Within DFT-PBE, the Si_Ge^{0} defect in Si3CGe2 [I-4m2] (30-site supercell, all Δμ = 0 relative to the elemental phases) (remark: doubtful: it includes the strain energy of another functional's geometry) is found to have a formation energy E_f of -0.53 eV.
As measured, TiO2 (rutile, P42/mnm) has an electron affinity of 4 eV. Within DFT-PBE, a rutile TiO2(100) slab (7.0 Å thick) is found to have an EA of 5.72 eV.
Within PET-MAD-S 1.6 (machine-learned potential), the Li_Cu defect in Pt3CuAl4 [R3] (1 of 4 replaced) is found to have a ΔE_sub of -0.31 eV.
Within DFT-PBEsol, the Sb_As defect in SrInAl2As [P3m1] (1 of 6 replaced) is found to have a length of lattice vector a of 4.411 Å, a c-axis lattice parameter of 7.588 Å, a mean dopant–neighbour distance over the 4 closest atoms of 2.834 Å and an atomic volume change ΔΩ/Ω0 of 1.528 %.